DFT results

## trigonal MgO$_{2}$Zn (P3m1, #156), uniaxial [0001] strain of +1.5%
vdW-DF-C09 results
energy relative to the unstrained cell: 0.587 meV/atom
uniaxial stress, positive in tension: 1.213 GPa

## Mg2CdZnSe4 (P4/mmm), -1.5% biaxial strain in the (110) plane
SevenNet-0 (machine-learned potential) results
volume: 21 Å³ per atom

## BrHfN, 2D sheet, under an in-plane biaxial strain of +3%
GGA-PBEsol results
electron affinity: 4.6 eV

## orthorhombic Ge$_{4}$SiSn$_{3}$ (Amm2, #38), uniaxial [001] strain of +1.6%
PBE+SOC results
density of states within about 0.2 eV of the Fermi level: 0.093 states/eV per atom

## LuYSc2O6 (P4/mmm)
r²SCAN results
theoretical smallest direct gap: 3.007 eV

## hexagonal KLiTe$_{2}$ (P6$_{3}$/mmc, #194), at 2 GPa
PBE+D4 results
theoretical band gap: 0.0 eV

## tetragonal Mg$_{2}$O$_{5}$Zn$_{3}$ (I$\bar{4}$m2, #119)
GGA-PBEsol results
remark: doubtful: the differences between the cells may be largely numerical noise or rounding
electron effective mass: 0.24 electron masses

## trigonal LaO$_{3}$Y (P3m1, #156)
PET-OMat-S (machine-learned potential) results
remark: without LO-TO splitting
highest zone-center phonon: 480 cm⁻¹

## CaSO4 (Pmn21)
GGA-PBE results
electron effective mass: 0.53 electron masses

## hexagonal GaInO$_{3}$ (P6$_{3}$/mmc, #194), at 1.5 GPa
GGA-PBEsol results
electron effective mass: 0.19 electron masses

## tetragonal Co$_{2}$MoTa$_{4}$W (P4/mmm, #123), +0.75% (110) biaxial strain
GGA-PBE results
density of states within about 0.2 eV of the Fermi level: 0.614 states/eV per atom
spin polarisation near the Fermi level: 51.06 %
largest spin moment on one atom: 1.098 μB
energy relative to the unstrained cell: 1.907 meV/atom
mean in-plane stress, positive in tension: 2.708 GPa

## tetragonal Cl$_{4}$CsIn (P4$_{2}$/nmc, #137), at 2 GPa
GGA-PBE results
electron effective mass: 0.53 electron masses

## Mg2ZnO3 (P-3m1)
GGA-PBE results
theoretical smallest direct gap: 2.966 eV

## orthorhombic Ag$_{2}$BaS$_{4}$Sn (I222, #23), +0.5% (001) biaxial strain
WC results
hole mass (harmonic mean over directions): 0.435 m_e

## 14H-CSi, -0.8% (0001) biaxial strain
GFN1-xTB (tight binding) results
energy relative to the unstrained cell: 2.251 meV/atom
mean in-plane stress, positive in tension: -4.046 GPa

## alpha-AlLiO$_{2}$ (R$\bar{3}$m, #166), uniaxial [0001] strain of -1.5%
GGA-PBE results
energy relative to the unstrained cell: 1.674 meV/atom
uniaxial stress, positive in tension: -3.838 GPa